Computed values

crystal; space group; case; functional; remark; result
rutile tin dioxide; -; complex formed by an Al-on-Sn substitution and a Nb-on-Sn substitution, charge +1, spin 1/2, about Cs symmetry, nucleus: Sn with 6 O at 2.05 to 2.10 Å, 4.63 Å from the atom with the most spin, mean of 2 alike; DD-PBE0 on HSE06 geometries; the isotropic part lacks core polarization; "¹¹⁹Sn isotropic hyperfine parameter 28.4 MHz; axial component b of the tin-119 hyperfine tensor (A∥ = A_iso + 2b) -1.59 MHz"
one H2 molecule on free-standing trigonal-prismatic (1H) monolayer MoS2 with a single-ring pore of three Mo and three S columns; -; chemisorbed; r²SCAN+rVV10; one such state, which may not be the lowest; "center-of-mass distance from the midplane of the sheet 0.92 angstrom; COM-to-defect-center distance projected onto the sheet plane 2.02 angstrom; acute inclination of the molecular axis to the sheet normal 90 deg; net Bader charge on the molecule -0.02 e; shortest contact distance d_min from H in the molecule to Mo in the sheet 1.97 angstrom; r_HH of the molecule 0.818 angstrom"
rhodium silicide (RhSi); Pnma; Ga-on-Rh substitution; RPBE on r²SCAN geometries; not checked against measurements; solution energy of Ga relative to bulk Ga and bulk Rh 2.27 eV
nucleophilic cleavage of the Si–Br bond in Si(SiH3)3–Br (a cluster model for Si following a halogen etch) by the F⁻ anion in aqueous media; -; 4 further explicit waters, etchant at 1 mol/L, associative path; ωB97M-V/SMD//B3LYP-D4; "this method missed its lab check; no saddle was found, so a constrained structure stands in for it"; "electronic energy of the first transition state (Si-F bond formation) relative to the separated reactants -32.5 kJ mol⁻¹; electronic energy of the silicon–bromine bond cleavage transition state (TS2) referenced to the infinitely separated reactants -108.0 kJ mol⁻¹"
ruthenium (Ru); Fm-3m; in shear on (111) along [11-2], other stresses relaxed; DFT-r2SCAN; -; "τ_true(γ = 1.4%) 2.12 GPa; τ_true(γ = 3.5%) 5.17 GPa; τ_true(γ = 7%) 10.5 GPa"
hydroxylated wurtzite ZnO(0001), with 5.6 bridging OH per nm²; -; "C atom (bonded to H, N and C; one of 2 alike) of intact adsorbed pyridine, coverage 0.92 per nm²"; r²SCAN ΔSCF on r²SCAN+rVV10 geometries; "not checked against measurements; the slab has an unscreened polarization field; a bond of the surface opens"; initial-state part of the C 1s shift (relative to C bonded to H, N and C in gaseous pyridine) 0.20 eV
silicon (Si); -; complex formed by Pt on a lattice site and Te on a lattice site, charge +1, spin 1/2, about Cs symmetry, nucleus: Te with 3 Si at 2.57 Å and 1 Pt at 2.59 Å, part of the defect, 2.59 Å from the atom with the most spin; DFT-HSE06; "rough, as it's sensitive to the k-mesh; the isotropic part lacks core polarization; in a test radical the isotropic part was over 25% off the all-electron value"; "principal component of the ¹²⁵Te A tensor smallest in absolute value 103 MHz; tellurium-125 hyperfine principal value, middle by magnitude 107 MHz; largest-magnitude principal value of the ¹²⁵Te hyperfine tensor 125 MHz"
an O vacancy with added H near the interface of amorphous La2O3 on amorphous SiO2; -; 0.5 Å into the amorphous La2O3 from interface 1; HISS; "one site in one model; a metastable level in HSE06; the glass itself may hold the carrier; includes a wider rearrangement of the stack; the same calculation in HSE06 missed its lab check"; (+1/0) charge transition level above the a-La2O3 VBM 4.85 eV
GaAs; F-43m; interstitial Zn at the Ga core of the perfect 60° dislocation, Burgers vector 1/2⟨110⟩, line along ⟨110⟩, glide plane (111), core structure: glide set, with a 5/7 ring and a single period, one defect per 16.0 Å of line; HSE06 on r²SCAN geometries; "the same calculation in r2SCAN missed its lab check in Si; the core shifts or is rebuilt, so it depends on the defects' spacing"; "binding energy to the dislocation (positive = attractive) for a mid-gap Fermi level, charge state 0 at the core and +2 in the bulk 1.31 eV; defect–dislocation interaction energy at defect charge q = 0, with attraction counted as positive 1.52 eV"
a-HfO2 (6.7 OH/nm²); -; "C atom (bonded to 2 H, N and C; one of 2 alike) of intact adsorbed HNEt2, coverage 0.84 per nm²"; r²SCAN+rVV10; one small patch, and a learned potential made the glass; "minimum C–H bond length 1.09 angstrom; longest C-H bond distance 1.10 angstrom; d(C–N) 1.48 angstrom; interatomic distance between bonded C atoms 1.52 angstrom; height relative to the topmost heavy atom of the surface before adsorption -1.3 angstrom"
phosphosilicate glass (PSG) with P:Si = 1:8 (Si32P4O74 model); -; reaction Si-O + CH3OH → Si-OCH3 + H-O of one molecule with one Si-O bond, at one 1.62 Å bond picked as typical, with the attacked Si bonded to 4 O, and the leaving O to 2 Si at an angle of 131° to the bond, at the transition state; r²SCAN+rVV10; the glass is a bond-switching model; "q_Bader(attacked Si) 3.25 e; atoms-in-molecules (AIM) net charge of the leaving oxygen -1.51 e; q_Bader(O of the molecule) -1.33 e; net Bader charge on the transferring H 0.64 e"
rhodium (Rh); Fm-3m; Bi on a lattice site; optB86b-vdW on r²SCAN geometries; not checked against measurements; solution energy of Bi relative to bulk Bi 0.93 eV